Simulation summary

Within harmonic transition-state theory on rev-vdW-DF2, the decomposition of surface-bound CH$_3$OH to surface-bound CH$_2$OH and H on Mo(321) with 3.0 coadsorbed (CH$_3$)$_3$CN per nm² (1.67 nm² surface supercell) (remark: this method missed its lab check on clean surfaces' barriers; the layer has a lower arrangement that the search missed; the layer rearranges into a higher form than its reference, and a lower one may exist; the search may have missed a lower arrangement of the layer) is found to have a log10 k$_f$(200 °C) in s⁻¹ of 5.3, a log10 k$_f$(300 °C) in s⁻¹ of 6.6, a log10 k$_f$(400 °C) in s⁻¹ of 7.5 and a log10 of the reverse rate coefficient in s⁻¹ per surface site at 300 °C, for unit coverages of the reacting species of -1.3.
Within harmonic transition-state theory on optB88-vdW//rev-vdW-DF2, HCOOH* → COOH* + H* on acac-precovered Rh(111) (1.3 acac/nm²) (1.57 nm² cell, acac: acetylacetonate) (remark: the same calculation in rev-vdW-DF2 missed its lab check on clean surfaces' barriers) is found to have a log10 k$_f$(200 °C) in s⁻¹ of 7.2, a log10 k$_f$(300 °C) in s⁻¹ of 8.1, a log10 k$_f$(400 °C) in s⁻¹ of 8.8 and a log10 of the reverse rate coefficient in s⁻¹ per surface site at 300 °C, for unit coverages of the reacting species of 2.6.
the cleavage of N$_2$H$_4$* into NH$_2$NH* and H* on the (0001) face of ruthenium predosed with 1.3 chd per square nanometre (1.59 nm² cell, chd: 1,3-cyclohexadiene) was studied in harmonic transition-state theory on rev-vdW-DF2 (remark: this method missed its lab check on clean surfaces' barriers; the search may have missed a lower arrangement of the layer), where its log10 k$_f$(200 °C) in s⁻¹ equals 7.5, its log10 k$_f$(300 °C) in s⁻¹ equals 8.6, its log10 k$_f$(400 °C) in s⁻¹ equals 9.3 and its log10 of the reverse rate coefficient in s⁻¹ per surface site at 300 °C, for unit coverages of the reacting species equals 0.6.
dissociation of adsorbed BH$_2$OC(CH$_3$)(CHC(CH$_3$)(O)) into acac* and BH$_2$* on Ir(100) (acac: acetylacetonate) was studied in harmonic transition-state theory on rev-vdW-DF2 (remark: this method missed its lab check on barriers; a bond is so stretched that an adsorbate may be little more than its pieces; a lower, chelated state may have been missed; the barrier may be far too high, as the path may not begin at the reactant's lowest pose; a reactant or product has no intact minimum; further bonds break past the saddle), where its log10 k$_f$(200 °C) in s⁻¹ equals -0.2, its log10 k$_f$(300 °C) in s⁻¹ equals 2.2 and its log10 k$_f$(400 °C) in s⁻¹ equals 3.9.